DFT results

- MgAgBi [R3m]: r2SCAN+rVV10 density of states at the Fermi energy 0.22 per eV per atom
- MnCo10B3 [Fm-3m]: r²SCAN electric field gradient Vzz at Mn 0.00 ×10²¹ V/m², electric field gradient Vzz at B 0.13 ×10²¹ V/m², B quadrupolar asymmetry parameter ηQ 0.00, B NQCC (absolute value) 0.124 MHz, highest ν_NQR(B) 0.062 MHz
- InBr2F [C2/m]: r2SCAN+rVV10 shifted to the HSE06 gap refractive index along the b axis at 589 nm 1.79, refractive index at 46° from [001] at a wavelength of 589 nm 1.85, index of refraction at 589 nm along a principal axis tilted 28° from a 1.93
- RbK2P [Fm-3m]: r2SCAN+rVV10 first-neighbor distance r(K–P) 3.43 Å, first-neighbor distance r(Rb–K) 3.43 Å
- FeCoP2 [P21/m]: r²SCAN calculated bandgap energy 0.00 eV
- Bi2CuSnSe5 [Cmc21]: r2SCAN+rVV10 (remark: metallic, and in good metals electrons carry most of the heat) Pugh's ratio B/G 2.01, P-wave velocity VP 2.93 km s⁻¹, transverse sound velocity 1.60 km s⁻¹, average elastic wave velocity vm 1.79 km s⁻¹, Debye temperature TD 180 K, minimum lattice contribution to the thermal conductivity 0.39 W/(m·K)
- CaAl2Si3O10 [Cc]: r²SCAN electron effective mass m* along a direction tilted 12° from the reciprocal axis a* 0.52 mₑ, electron effective mass along a direction 12° from [001] 0.55 mₑ, electron effective mass along b 0.56 mₑ
- SrZnSn [P63/mmc]: r²SCAN DOS at EF with SOC 0.14 per eV per atom